Simulation summary

According to r²SCAN, LaOsAl$_4$ [Pmma, orthorhombic] has a d$_{max}$ from Os to its first coordination shell of 2.660 angstrom.